Computed values

| Crystal | Method | VBO (ZnSb relative to Bi₂GeTe₄) [eV] |
|---|---|---|
| Pbca ZnSb(001) on R-3m Bi2GeTe4(0001) | r²SCAN+rVV10 with HSE06 band edges | 0.653 |